Computed values

Q: What does transition-state theory on optB88-vdW//r²SCAN+rVV10 give for bis(1-dimethylamino-2-propoxo)nickel adsorbed on OH-terminated amorphous SiO2 (4.1 OH nm⁻²) (1.45 nm² periodic slab model) (remark: not checked against measurements; one patch of a glass that a learned potential made; the slab has a lower form)?
A: The Arrhenius desorption activation energy of the intact molecule at 250 °C is 2.16 eV, the log10 of the molecular desorption rate constant in s⁻¹ at 150 °C is -6.6, the log10 of the molecular desorption rate constant in s⁻¹ at 250 °C is -1.7, the log10 of the molecular desorption rate constant in s⁻¹ at 350 °C is 1.6 and the log10 of the molecular desorption rate constant in s⁻¹ at 450 °C is 4.0.